Computed values

ωB97M-V//ωB97X-D3(BJ) predicts that the gas-phase unimolecular decomposition of the ReCl2 cation to ReCl + Cl⁺ (remark: not checked against measurements; a ground state's spin is unsure) has a ΔE of dissociation at 0 K of 8.36 eV.

BEEF-vdW on rescaled rev-vdW-DF2 geometries gives Al in place of one Si atom 0.5 Å below the Si/Ti-terminated C54-TiSi2(131) surface (axes a < b < c) (remark: the same calculation in rev-vdW-DF2 missed its lab check on pure metals) an Al_Si defect formation energy with chemical potentials from solid Al and solid Si of 0.08 eV and a ΔE_seg (this site minus the equivalent site at 4.6 Å depth) of -0.32 eV.

scalar-relativistic LDA gives an isolated system of one neutral indium atom and one neutral barium atom (lowest electronic state found, relative to the separated-atom limit) (remark: not checked against measurements) a V(r = 0.35 Å) of 9783.8 eV, a V(r = 0.4 Å) of 6840.3 eV, a V(r = 0.45 Å) of 4914.8 eV, a V(r = 0.5 Å) of 3618.5 eV, a V(r = 0.6 Å) of 2010.7 eV and a V(r = 0.7 Å) of 1184.6 eV.

GGA-PBEsol gives a bcc Mo bicrystal with interstitial H at its Σ3 (111)[1-10] symmetric tilt boundary (coverage of 1 H per 0.17 nm² of grain boundary, strained in tension perpendicular to the boundary at 0 K without Poisson contraction, 30-site bicrystal supercell with a smallest lateral dimension of 4.5 Å and boundaries separated by 14 Å) (remark: not checked against measurements; usually a few % past an instability) a theoretical tensile strength (peak normal stress) of 34.2 GPa.

harmonic transition-state theory on r2SCAN+rVV10//rev-vdW-DF2 gives the carbon-depositing step COH* → OH* + C* on aluminum-terminated RuAl(100) (remark: the same calculation in rev-vdW-DF2 missed its lab check on barriers) a log10(kf/s⁻¹) at 200 °C of 12.7, a log10(kf/s⁻¹) at 300 °C of 12.7, a log10(kf/s⁻¹) at 400 °C of 12.8 and a log10 kb (s⁻¹ per site, unit coverages) at 300 °C of -0.1.

r2SCAN ΔSCF gives a Zn atom (neighbours O at 1.99, 2.02, 2.06, 2.08 and 2.09 Å; nearest metal In at 2.92 Å) in amorphous In-Ga-Zn oxide (In:Ga:Zn = 10:1:1) (defect-free, quenched sample 4) (remark: not checked against measurements; a learned potential made the glass) a Zn 2p BE shift vs. mean Zn BE of the defect-free film of -0.18 eV.

r2SCAN+rVV10//rev-vdW-DF2 predicts that the reaction dmap* → CH3N(CH3)CHCH(CH3)O* + H* on Si-terminated NiSi2(111) (dmap: 1-dimethylamino-2-propoxide) (remark: the same calculation in rev-vdW-DF2 missed its lab check; the barrier may be too low, as DFT didn't follow the whole path) has an ETS − EIS, with the adsorbed reactant as initial state of 1.50 eV.

PBE0-D3(BJ) predicts that the gas-phase reaction Be(OEt)2 → Be(OEt) + OEt has an initial-state Be-O bond length for the ligand that is lost of 1.413 Å, an overall Wiberg-Mayer bond order between the leaving ligand and the rest of the complex of 0.44, a k_rel (relaxed force constant) of the bond undergoing dissociation of 408 N/m, a net Bader charge on the leaving group in the reactant of -0.86 e and an electronic bond dissociation energy without fragment relaxation of 507 kJ mol⁻¹.

PW6B95-D3(BJ)//ωB97X-D3(BJ) predicts that gaseous Mo(SiH3)Cl3 (remark: the singlet is spin-contaminated, so the true gap may be twice this) has an E(singlet) − E(triplet) of 33.3 kJ mol⁻¹.

PBE0-D3(BJ)/SMD//B3LYP-D4 with no outer waters predicts that the aqueous conversion of [Ru(C6H6O7)(H2O)4]⁺ (octahedral, doublet, ligand bound by 1 alcohol O and 1 carboxyl O, protonated at carboxyl O ×2) to [Ru(C6H6O7)(H2O)3]⁺ (octahedral, doublet, ligand bound by 1 alcohol OH and 2 carboxyl O, protonated at carboxyl O and coordinated alcohol O) (balanced by liquid water; ligand, in any protonation state: citrate) (remark: not checked against measurements) has a standard ΔG at 25 °C of -5.4 kJ mol⁻¹.

r2SCAN-D4/SMD//B3LYP-D4 gives the aqueous cleavage of the Ti-O bond of Ti(OH)3-OSi(OH)3 (a cluster model of a silicate of Ti) by water (3 extra explicit H2O, pure water, hydrolysis reaction) (remark: this method missed its lab check; the change with temperature is unreliable; the metal has fewer neighbors than in many solids, so may react far more easily than its film; the metal may hold too few waters; ωB97M-V's barriers on metals are below measured ones; forms with a further bridge, which can be much lower, were left out) a base-10 logarithm of the per-bond Eyring rate (s⁻¹) in neat water at 80 °C of 8.2 and a base-10 logarithm of the per-bond Eyring rate (s⁻¹) in neat water at 160 °C of 7.3.

ωB97M-V//r2SCAN+rVV10 gives AlCl3 on clean InAs(110) (undissociated, 0.64 molecules/nm²) (remark: the same calculation in r2SCAN+rVV10 missed its lab check; counts from the monomer, though the vapour can be largely dimers) an electronic adsorption energy ΔE_ads, exothermic negative of -2.17 eV.

r2SCAN with HSE06 band edges gives the Ag_i defect in corundum (aluminum oxide) (chemical potentials referenced to the elemental phases) (remark: a lower state may be missing; the guest may have taken a host atom's site; not checked against measurements) a formation energy for EF in the middle of the band gap of 9.25 eV and a preferred defect charge q with the electron chemical potential at mid-gap of 1 e.

scalar-relativistic r2SCAN gives an isolated pair of neutral Xe and Os atoms (lowest electronic state found) an energy of the highest occupied orbital at an internuclear distance of 2.6 Å of -4.34 eV, an energy of the highest occupied orbital at an internuclear distance of 2.8 Å of -4.33 eV, an energy of the highest occupied orbital at an internuclear distance of 3 Å of -4.42 eV and an energy of the highest occupied orbital at an internuclear distance of 3.25 Å of -4.57 eV.

ωB97M-V/SMD//B3LYP-D4 predicts that water-induced Ge–H bond scission in the GeH(GeH3)2–H cluster model of Ge in aqueous media (no further explicit waters, etchant at 1 mol/L, direct path with no adduct) (remark: this method missed its lab check; ωB97M-V's barriers for Ge and SiGe are far above those from measured etch rates) has a gas-phase electronic contribution to ΔG‡ at 25 °C of 193.3 kJ mol⁻¹, a ΔΔG‡_solv (continuum model, 25 °C) of -0.4 kJ mol⁻¹, a ZPE contribution to ΔG‡ at 25 °C of -5.2 kJ mol⁻¹, a thermal enthalpy contribution to ΔG‡ at 25 °C of -2.4 kJ mol⁻¹ and an entropy term (-TΔS) of the free energy barrier at 25 °C of 27.1 kJ mol⁻¹.

r2SCAN-D4//ωB97X-D3(BJ) gives the loss of OH from SiCl(OH)2 to give SiCl(OH) in the gas phase (remark: not checked against measurements) a BDE(0 K) of 3.64 eV.

r2SCAN-D4/SMD//B3LYP-D4 with no outer waters predicts that the aqueous conversion of [Y(C2H3O2)(H2O)6]²⁺ (dodecahedral, singlet, ligand bound by 2 carboxyl O) to [Y(C2H3O2)(H2O)8]²⁺ (tricapped trigonal prismatic, singlet, ligand bound by 1 carboxyl O) (balanced by liquid water; ligand, in any protonation state: acetate) (remark: not checked against measurements) has a standard ΔG at 25 °C of 13.6 kJ mol⁻¹.

r2SCAN meta-GGA gives O vacancy near the amorphous Al2O3/amorphous InGa3Zn2O8 interface (4.2 Å deep in the a-Al2O3 layer measured from interface 1, bonded to 4 Al) (remark: one site in one model; a lower structure may be missing; the same calculation in HSE06 missed its lab check) an effective correlation energy U for defect charge q = +1 of -1.00 eV.

HSE06 on r2SCAN geometries predicts that a Ga atom (bonded to 4 O; 3.42 Å from the defect) at an O vacancy holding one H (charge -1; as H on metal; the missing O was bonded to 2 In and 1 Ga; nearest metals Ga at 1.5 Å, In at 2.0 Å, In at 2.4 Å, Ga at 3.0 Å and Ga at 3.4 Å) in amorphous In-Ga oxide (In:Ga = 1:2) (remark: such values missed their lab check; a learned potential made the glass; metals trap two of the electrons, and in HSE06 such forms are almost never as stable as charge +1) has a nuclear quadrupole coupling constant C_Q of ⁷¹Ga of -19.9 MHz.

r2SCAN+rVV10 gives enolic acetylacetone (acacH) on clean Pt(111) (undissociated, 0.94 molecules/nm²) a d_min(C_ads-Pt_surf) of 2.13 Å, a d_min(O_ads-Pt_surf) of 2.09 Å, a largest change in C–O bond distance upon adsorption of 0.118 Å, a largest change in C-C bond length on adsorption of 0.073 Å and a largest change in O–H bond distance upon adsorption of -0.017 Å.

HSE06 on r2SCAN geometries gives an O atom (bonded to 1 In and 3 Zn; to 2 In, 1 Ga and 1 Zn without the defect; 1.82 Å from the defect) at interstitial H (charge -1; as a hydroxyl; nearest metals Zn at 2.2 Å, Zn at 2.3 Å, Ga at 2.4 Å, In at 2.7 Å and In at 3.0 Å) in amorphous form of InGaZnO4 (remark: such values missed their lab check; a learned potential made the glass; it may ionize in a larger cell; metals trap two of the electrons, and in HSE06 such forms are almost never as stable as charge +1; includes a lasting rearrangement of the glass) an electric quadrupole coupling constant C_Q of the O-17 nucleus of 1.65 MHz.

r2SCAN+rVV10 predicts that charge-compensated Er-doped tetragonal HfO2 (P42/nmc) with Er on 6.25% of cation sites and vacancies on 1.56% of O sites (in-plane lattice fixed to the polar phase's (111) plane at -2% biaxial strain, most stable orientation of this phase, one Hf30Er2O63 special quasirandom structure) (remark: the tetragonal cell is distorted, and is tetragonal only on average) has a theoretical density of 10.404 g/cc and an effective polar optical phonon frequency of 246 1/cm.

HSE06 on r2SCAN geometries predicts that an In atom (bonded to 5 O at 2.06 to 2.15 Å) in amorphous In-Ga oxide (In:Ga = 1:1) (defect-free, quenched sample 1) (remark: such values missed their lab check, which had only other elements; a learned potential made the glass) has a ¹¹⁵In NQCC (C_Q) of 273 MHz.

DFT-LDA predicts that zinc blende ZnO with Na on 4.17% of the cation sites and Sc on 4.17% of the cation sites (stress-free, one quasi-random Zn44Na2Sc2O48 cell) (remark: not checked against measurements) has a cell parameter a of 4.517 Å.

HSE06 on r2SCAN+rVV10 geometries gives Ge:ZrO2, tetragonal P42/nmc, 3.12% cation-site substitution with 3.12% O-site vacancies that are not charge-compensated (unstressed, disorder represented by a single Zr31GeO62 quasirandom cell) (remark: not checked against measurements) a calculated E_gap (counting any defect levels) of 2.11 eV.

ωB97M-V/SMD//B3LYP-D4 with no outer waters predicts that the aqueous [Ni(HO2)3(H2O)3]⁻ ion (octahedral, triplet, ligand bound by 3 O, protonated at O ×3; ligand, in any protonation state: peroxide) has an orbital energy of the HOMO of -8.381 eV, a lowest unoccupied MO energy (orbital may be spatially diffuse) of 0.812 eV, a continuum-model energy of solvation of -394.0 kJ mol⁻¹ and a dipole moment (origin at the center of mass) of 13.41 D.

r2SCAN+rVV10 gives Sc-doped rutile TiO2 with 2 Sc replacing Ti and 2 interstitial Li per 8 formula units (most stable configuration found, cell and ions fully relaxed, C2 symmetry, ideal rutile axes (a ≤ b)) (remark: not checked against measurements) a lattice parameter along the a axis of 4.707 Å, a b of 4.802 Å, a lattice constant c of 2.992 Å, a formula-unit volume of 33.78 Å³ and a maximum absolute deviation of the lattice angles α, β, γ from 90° of 2.9 °.

ωB97M-V//ωB97X-D3(BJ) predicts that gaseous AlH3(thf) (name: trihydrido(tetrahydrofuran)aluminium) (remark: not checked against measurements) has a VIE of 9.76 eV and an IE_ad of 8.44 eV.

r2SCAN+rVV10 predicts that the removal of one surface atom as H2O(g) on hydroxylated m-HfO2(-111) (2.3 nm⁻² terminal OH, 2.3 nm⁻² bridging OH) with 3.1 nm⁻² adsorbed HCl (1.31 nm² supercell) (remark: not checked against measurements; a rebuilt layer, which a real surface needn't reach; an upper bound) has a ΔE_rem (minimum over sites found, any ligands supplied by the surface) of 1.35 eV.

HSE06 hybrid DFT gives the As_i defect in magnesium aluminate spinel (remark: a lower state may be missing; this method missed its lab check) a highest stable charge q of 5 e.

HSE06 hybrid DFT gives Si dangling bond with mixed Ge/O/Si backbonding near the interface of a HfO2/SiO2 stack on Si0.5Ge0.5(001) pseudomorphic to Si (depth 0.4 Å in Si0.5Ge0.5, interface 4 = lower (001) Si0.5Ge0.5 face meeting SiO2) (remark: one site in one model; this method failed its lab check on Si and SiC) an ε(0/-1) − E_VBM, Si0.5Ge0.5 of 0.51 eV, a trap depth below the Si0.5Ge0.5 conduction band edge, 0/-1 transition of 0.23 eV, an Et − Ev (0/-1), a-HfO2 of 4.24 eV, a conduction band minimum of amorphous HfO2 minus the (0/-1) charge transition level of 1.31 eV, an Et − Ev (0/-1), a-SiO2 of 4.80 eV and a conduction band minimum of amorphous SiO2 minus the (0/-1) charge transition level of 2.68 eV.

B2GP-PLYP-D3(BJ)//ωB97X-D3(BJ) gives Pb–Cl bond scission on electron attachment to gas-phase PbCl giving Pb⁻ and neutral Cl (remark: not checked against measurements) a thermochemical onset at 0 K of 2.85 eV.